First-principles data

monoclinic Pt5Al [#12], Zn_Pt defect (site 2 of 3), 1/30 substitution; r²SCAN+SOC (remark: doubtful: it includes the strain energy of another functional's geometry); substitution energy E_sub -0.83 eV
BiInS3 [Pnma], Cd substituting for Bi, 1 in 8; PET-OMAD-S (machine-learned potential); substitution energy E_sub 0.56 eV
UOS [P4/nmm], Br substituting for S, 1 in 8; PET-OMat-S (machine-learned potential); substitution energy E_sub 0.56 eV
B-Ta2O5, Sb_Ta defect, 1/8 substitution; r2SCAN; substitution energy E_sub 5.68 eV
3R-AgInO2, substitutional vanadium on the indium site, 1/7 substitution; PBEsol; substitution energy E_sub -1.31 eV
Fe2Co3Ni3 [P-1], Pt substituting for Fe, 1 in 8; optPBE-vdW (remark: doubtful: it includes the strain energy of another functional's geometry); substitution energy E_sub -0.34 eV
triclinic RuSi4P4 [#1], Te_P defect (site 4 of 4), 1/24 substitution; r2SCAN; substitution energy E_sub 2.73 eV
rhombohedral In2Al5P3As4 [#160], Sb_As defect (site 3 of 4), 1/12 substitution; SOGGA11 (remark: doubtful: it includes the strain energy of another functional's geometry); substitution energy E_sub 0.85 eV
cubic NbSi [#198], substitutional vanadium on the niobium site, 1/16 substitution; HSE06; substitution energy E_sub 0.38 eV
NaCl-type ScSe, Nb_Sc defect, 1/16 substitution; HSE06 (remark: doubtful); substitution energy E_sub 2.21 eV
Sc8C3O [R-3m], W substituting for Sc (next to 3 C), 1 in 16; PBEsol; substitution energy E_sub 0.47 eV
monoclinic TeO2 [#15], Se_Te defect, 1/8 substitution; rVV10; substitution energy E_sub 1.26 eV
Ag2CdSnSe4 [Pm], Zn substituting for Cd, 1 in 4; PBEsol; substitution energy E_sub -0.28 eV
Hf2Nb2VC5 [R-3m], Ta substituting for Nb, 1 in 8; PBEsol (remark: doubtful: the cell isn't fully relaxed); substitution energy E_sub -0.18 eV
TiVRhGa [F-43m], Ru substituting for Rh, 1 in 8; r2SCAN; substitution energy E_sub 0.54 eV
monoclinic Sc3GaN4 [#12], Si_Ga defect, 1/4 substitution; r²SCAN+SOC; substitution energy E_sub -0.01 eV
rock-salt ScS [Fm-3m], Mn substituting for Sc, 1 in 16; PBEsol; substitution energy E_sub 3.00 eV
SnGe4S2Te3 [Cm], Se substituting for S (3-fold site), 1 in 6; GAM (remark: doubtful: it includes the strain energy of another functional's geometry); substitution energy E_sub -0.59 eV
orthorhombic ZrPdSi [#62], Ga_Si defect, 1/8 substitution; SevenNet-l3i5 (machine-learned potential); substitution energy E_sub 0.82 eV
monoclinic Sn4Ge3Si3 [#8], Bi_Ge defect (site 1 of 3), 1/9 substitution; PBEsol; substitution energy E_sub 0.63 eV
trigonal Nb2C [#164], Fe_Nb defect, 1/18 substitution; HSE06; substitution energy E_sub 3.73 eV
Ag2TcBr6, Mg_Ag defect in a sheet, 1/8 substitution; MS-B86bl (remark: doubtful: it includes the strain energy of another functional's geometry); substitution energy E_sub -3.53 eV
cubic Cu3NiTe4 [#215], I_Te defect, 1/16 substitution; SG4 (remark: doubtful: it includes the strain energy of another functional's geometry); substitution energy E_sub -0.07 eV
LaAu3In4 [P4/mmm], Pd substituting for Au (5-fold site), 1 in 12; PBEsol; substitution energy E_sub -0.16 eV
tetragonal ZrTi3Au4 [#99], Nb_Zr defect, 1/4 substitution; r2SCAN; substitution energy E_sub 0.66 eV
Ni3Ti-type ZrPt3, Y_Zr defect (site 2 of 2), 1/8 substitution; r²SCAN+D3(BJ)-ATM; substitution energy E_sub 0.00 eV
tetragonal Fe2Pt2PdNi3 [#99], Zn_Ni defect (next to 4 Fe, 6 Ni and 2 Pd), 1/12 substitution; r2SCAN; substitution energy E_sub -0.11 eV
cubic Y2IrNi [#225], Ca_Y defect, 1/16 substitution; PBEsol; substitution energy E_sub 0.86 eV
monoclinic Ir4Si5 [#11], Sb_Ir defect (next to 3 Ir and 7 Si), 1/16 substitution; PBEsol; substitution energy E_sub 4.67 eV
rhombohedral NiRhF6 [#148], Mg_Ni defect, 1/4 substitution; PBEsol; substitution energy E_sub -5.36 eV
orthorhombic W2MoReS8 [#44], Bi_W defect, 1/4 substitution; r2SCAN (remark: doubtful: it includes the strain energy of another functional's geometry); substitution energy E_sub 6.04 eV
cubic TiMoCoAl [#216], W_Mo defect, 1/8 substitution; OFR2 (remark: doubtful: it includes the strain energy of another functional's geometry); substitution energy E_sub 0.24 eV